N on O's site in amorphous InGaZnO4, at an O site originally bonded to Zn at 1.91 Å, In at 2.16 Å, In at 2.16 Å, In at 2.29 Å; HSE06 (relaxed in HSE06) (remark: a learned potential made the glass; not checked against measurements, and a related check on crystals missed; one site in one model); effective U parameter (correlation energy) 0.33 eV